Within r2SCAN+rVV10, a surface Si atom (bonded to 4 Ni and Si, and to Cl of the adsorbate; 0.1 Å above the adsorbate-free surface's top heavy atom; one of 3 alike) beside reacted InCl3 (split into In (on Ni) and 3 × Cl (on Si)) on bare NiSi(010), in the setting Pnma, whose b is the shortest axis (coverage 0.89 per nm²) (remark: the thin slab distorts; the surface is metastable, as it has a lower form; other products may be lower) is found to have a minimum Si–Ni bond length of 2.25 Å, a largest bond length d(Si–Ni) of 2.43 Å, an internuclear distance of the silicon-silicon bond of 2.46 Å and a Si–Cl bond length to the adsorbate of 2.12 Å.